DFT results

BiCs₂Li (space group Cmcm), substitutional As impurity at the Bi site, site fraction 1/8; PBEsol; ΔE_sub 0.1 eV
Ca4MgAu (space group F-43m), Ag substituting for Mg, 1 in 4; GAM (remark: doubtful: it includes the strain energy of another functional's geometry); ΔE_sub 0.0 eV
BaSbAs (space group P3m1), Ni substituting for As, 1 in 9; rVV10 (remark: doubtful: it includes the strain energy of another functional's geometry); ΔE_sub 0.4 eV
RuZr₅ (space group P4/mmm), substitutional Ti impurity at the Zr site (site 3 of 3), site fraction 1/20; BEEF-vdW; ΔE_sub 0.2 eV
famatinite-type AsCu₃Se₄, substitutional P impurity at the Cu site (site 2 of 2), site fraction 1/12; AM05 (remark: doubtful: it includes the strain energy of another functional's geometry); ΔE_sub 1.7 eV
zinc-blende GaSb (space group F-43m), C substituting for Ga, 1 in 16; r²SCAN; ΔE_sub 4.3 eV
Hf₃Te₂ (space group I4/mmm), substitutional In impurity at the Hf site (10-fold site), site fraction 1/15; MACE-MPA-0 (machine-learned potential) (remark: doubtful: it includes the strain energy of another functional's geometry); ΔE_sub 0.8 eV
InNb₃ (space group P4/mmm), substitutional Sn impurity at the In site, site fraction 1/8; HSE06; ΔE_sub -0.3 eV
CdMg₂S₄Zn (space group I4̄2m), substitutional Ga impurity at the Cd site, site fraction 1/4; PBEsol; ΔE_sub 1.0 eV
Ag2HgGeSSe3 (space group Cm), Ga substituting for Ge, 1 in 4; MS0 (remark: doubtful: it includes the strain energy of another functional's geometry); ΔE_sub -0.4 eV
SnSi5C3Ge3 (space group Pmm2), As substituting for C (site 1 of 3), 1 in 12; PET-OMAD-S (machine-learned potential); ΔE_sub -0.4 eV
AlC₂Zr₃ MAX phase, substitutional Y impurity at the Zr site (6-fold site), site fraction 1/18; PET-OMAD-S (machine-learned potential); ΔE_sub 1.6 eV
Se₈TaTiZr₂ (space group C2/m), substitutional As impurity at the Se site (site 1 of 4), site fraction 1/16; rVV10; ΔE_sub 1.1 eV
Al₈Mo₂Ti (space group Cm), substitutional Zr impurity at the Ti site, site fraction 1/5; r²SCAN; ΔE_sub 0.2 eV
Hf5S6Se4 (space group C2/m), Sb substituting for Se (site 1 of 2), 1 in 12; rev-vdW-DF2 (remark: doubtful: it includes the strain energy of another functional's geometry); ΔE_sub 2.7 eV
Sb₂Se₂Te (space group R3m), substitutional Pb impurity at the Sb site (next to 6 Se), site fraction 1/14; HSE06+D3(BJ) (remark: doubtful: it includes the strain energy of another functional's geometry); ΔE_sub -0.3 eV
Cu3BiS4 (space group Pmn21), Sn substituting for Bi, 1 in 4; r²SCAN; ΔE_sub -1.1 eV
SC16 GaAs (space group Pa-3), P substituting for Ga, 1 in 16; PBEsol+D3(BJ) (remark: doubtful: it includes the strain energy of another functional's geometry); ΔE_sub 1.3 eV
D019 Ir₃W (space group P6₃/mmc), substitutional Cu impurity at the Ir site, site fraction 1/18; HSE06; ΔE_sub 1.2 eV
AlAs₂In₅P₄ (space group Pm), substitutional Sn impurity at the Al site, site fraction 1/4; PBEsol+D3(BJ) (remark: doubtful: it includes the strain energy of another functional's geometry); ΔE_sub 1.5 eV
N₇NbTa₆ (space group Pm), substitutional Hf impurity at the Ta site (site 2 of 3), site fraction 1/12; r²SCAN (remark: doubtful); ΔE_sub -0.2 eV
MgCdSe2 (space group P3m1), As substituting for Se (site 5 of 6), 1 in 24; HSE06 (remark: doubtful: it includes the strain energy of another functional's geometry); ΔE_sub 3.3 eV
VRh3 (space group Pm-3m), Mo substituting for Rh, 1 in 24; PET-MAD-S 1.6 (machine-learned potential); ΔE_sub 0.9 eV
BaCaO₈Ru₂ (space group P1̄), substitutional Cl impurity at the O site (4-fold site), site fraction 1/24; PBEsol; ΔE_sub 0.7 eV
MgRh2 (space group Fd-3m), Ca substituting for Mg, 1 in 8; PBEsol; ΔE_sub -0.5 eV
Al₆Cu₂NiPt (space group P3m1), substitutional Ga impurity at the Al site (site 6 of 6), site fraction 1/24; PBEsol; ΔE_sub 0.3 eV
chalcopyrite copper aluminium diselenide, substitutional In impurity at the Al site, site fraction 1/8; r²SCAN; ΔE_sub 0.9 eV
Al₂C₃Ti₅ MAX phase, substitutional Ge impurity at the Al site, site fraction 1/8; r²SCAN; ΔE_sub -0.5 eV
Mg4Zn4S5Te3 (space group P3m1), Br substituting for S (site 3 of 5), 1 in 15; HSE06 (remark: doubtful: it includes the strain energy of another functional's geometry); ΔE_sub 1.5 eV
Co₄CuTi₃ (space group R3̄m), substitutional Fe impurity at the Co site (next to 6 Co, 3 Cu and 5 Ti), site fraction 1/16; r2SCAN+rVV10 (remark: doubtful: the cells may be in different spin or electronic states, so their differences needn't come from the stated change); ΔE_sub 0.4 eV
MgNSr₃ (space group R3̄m), substitutional F impurity at the N site, site fraction 1/7; HSE06 (remark: doubtful: it includes the strain energy of another functional's geometry); ΔE_sub -5.5 eV
AuPd₃Te₈ (space group C2/m), substitutional Cu impurity at the Au site, site fraction 1/4; r²SCAN; ΔE_sub 0.1 eV